First-principles data

## C28H16S2 (space group No. 14), 4.5 GPa
r2SCAN+D3(BJ) results
maximum first-shell bond length around sulfur: 1.734 Å
volume change: -15.96 %